H2O/c-TaN(100), clean surface, distorted, molecular adsorption, coverage 0.65 nm⁻²; rev-vdW-DF2 (remark: the thin slab distorts; the surface is metastable, as it has a lower form; at best metastable, as a reacted form is lower in r2SCAN+rVV10); shortest O-Ta bond length between adsorbate and surface 2.27 Å